Computed values

Compound  Symmetry  System  Functional  Remark  Result
hydroxylated HfO2 (monoclinic) (-111), 2.3 terminal + 2.3 bridging OH/nm^2  -  reaction O-H* + SiMe3(NHSiMe3) → O-SiMe3* + SiMe3(NH2) (first ligand exchange), lateral cell area of 1.31 nm²  HSE06-D3(BJ)//r2SCAN+rVV10  r2SCAN+rVV10 missed its lab check on barriers; a higher saddle may lie on the way; a more strongly bound state lies off this path; other bonds change too; the barrier may be largely the molecule's release from another site  energy barrier measured from the adsorbed state 0.70 eV
amorphous In-Ga-Zn-O (In:Ga:Zn = 2:3:1)  -  O atom (bonded to 3 Ga at 1.84 to 1.95 Å), defect-free, melt-quenched sample 6  HSE06 on r2SCAN geometries  such values missed their lab check; a learned potential made the glass  ¹⁷O quadrupole coupling C_Q (eQV_zz/h) 6.51 MHz
W at the coincidence-site interface formed by joining Cu(111) to Ru(0001)  -  0.72 nm² of interface per solute atom, supercell with 13:12 surface cells, rotation angle 16.1°, in-plane strains in Ru of -2.7% and -2.7%  RPBE  the same calculation in r2SCAN missed its lab check; an idealized interface, with no sites tried inside the Ru; the conductor would break within itself first  Rice-Wang change in work of separation per solute atom, solute on the Ru fracture surface (negative if embrittling) 0.94 eV
ZrB2  P6/mmm  Au migration by the vacancy mechanism, on Zr's site, paired with a vacancy of Zr  r2SCAN meta-GGA  -  Bader charge of Au in the lowest-energy configuration -0.25 e; magnetic moment of the gold atom in the minimum-energy configuration 0 μ_B; relaxation volume in the lowest-energy state -0.4 Å³; minimum Au-B distance in the ground state 2.21 angstrom; minimum Au-Zr distance in the ground state 2.82 angstrom
reaction Cu(hfac)(cod)* → Cu(cyclo[CCH2CH2CHCHCH2CH2CH])(hfac)* + H* on Al-terminated θ-CuAl2(001)  -  cod: 1,5-cyclooctadiene, hfac: hexafluoroacetylacetonate  harmonic transition-state theory on r2SCAN+rVV10//rev-vdW-DF2  the same calculation in rev-vdW-DF2 missed its lab check on barriers; the surface itself rearranges; a lower path, on which other bonds change too, may exist; it probably has a faster way to split  common logarithm of the rate constant of the back reaction in s⁻¹ per site, at 300 °C and unit coverages -2.9
clean NiSi(010) surface (indexed in Pnma with b as the shortest axis)  -  C atom (bonded to H and 2 C, and to Si of the surface) of intact adsorbed CoCp2, coverage 0.89 × 10¹⁴ cm⁻²  r2SCAN+rVV10  the thin slab distorts; the surface is metastable, as it has a lower form; partly dissociated, with a bond stretched by over 18%; a bond of the surface opens  bond length d(C-H) 1.09 angstrom; C-C bond length (min) 1.46 angstrom; longest C-C bond distance 1.50 angstrom; adsorbate–surface C–Si bond length 1.99 angstrom; perpendicular height above the outermost heavy atom of the adsorbate-free substrate 1.9 angstrom
interstitially dissolved subsurface H in TiN(100)  -  weakest-bound H at 9.8 atoms/nm² (7/cell), most stable site at 2.15–4.3 Å depth, others still adsorbed  RPBE on rescaled rev-vdW-DF2 geometries  the same calculation in rev-vdW-DF2 missed its lab check on pure metals; reference state: metastable, as a structure with two adatoms bonded lies lower  energy difference ΔE with respect to H at the surface adsorption site 1.85 eV
NbBr5 + SiH2I2 → NbBr4I + SiH2BrI ligand-exchange transition state in the gas phase  -  singlet pathway  ωB97X-D3(BJ)  -  r_Si–Br (forming bond) 2.45 angstrom; Mayer's bond order for the nascent silicon-bromine bond 0.72
Al0.75Sc0.25N:P (wurtzite, 4.17% of anion sites substituted)  -  cell relaxed to zero stress, single Al36Sc12P2N46 SQS, all units switched together via the layered hexagonal phase  DFT (PBEsol)  not checked against measurements  polarization switching barrier 148.3 meV per formula unit; E_reversed − E_initial (dopants fixed in place) 33.6 meV per formula unit; spontaneous polarization P_s (half the switched charge along c) 110.8 μC cm⁻²
GaP (gallium(III) phosphide)  -  Ag incorporated on the Ga sublattice (Ag_Ga), net spin moment: 2 μB for charge 0, 1 μB for charge -1  HISS  the spin is unsure; such values missed their lab check  emission bandwidth at 0 K for electron capture by a center of charge 0 0.14 eV; luminescence band width at 0 K for capture of a hole by the defect with charge -1 0.13 eV
single Br atom on free-standing single-layer 1H-MoS2 with a monovacancy in the upper S plane  -  from-above landing site  HSE06-D3(BJ) on r2SCAN+rVV10 geometries  -  total magnetic moment 1 μ_B; computed occupied–unoccupied gap at the Brillouin-zone centre (80-atom periodic sheet) 1.04 eV
SnO2 (space group P42/mnm) with 1.04% of the O atoms replaced by Se (5.7×10²⁰ cm⁻³)  -  neutral dopants repeated periodically, r2SCAN lattice constants of the undoped host, site symmetry m (C_s), SOC neglected  TASK on r2SCAN geometries  not checked against measurements; another form is close in energy, and other methods may prefer it  computed mean energy of the second-lowest Se p level in the gap (above the valence band edge) 0.70 eV; computed bottom of the second-lowest Se p level in the gap (above the valence band edge) 0.70 eV; computed top of the second-lowest Se p level in the gap (above the valence band edge) 0.71 eV; filling of the second-lowest Se p level in the gap 100 %; share on Se of the second-lowest Se p level in the gap 47 %